Computed values

Co on Si sites of the (011) twin boundary in the C54 polymorph of TiSi2, 0.88 at./nm² of solute, a < b < c / r2SCAN (remark: not checked against measurements) / segregation energy from the same sort of site in bulk TiSi2 (negative if bound) (most stable site) -0.53 eV